First-principles data

1. LiTiPd2 (Fm-3m): PET-OMAD-S (machine-learned potential) heat of formation -0.54 eV per atom
2. Sc5Ga2N7 (R-3m): MACE-MPA-0 (machine-learned potential) heat of formation -1.41 eV per atom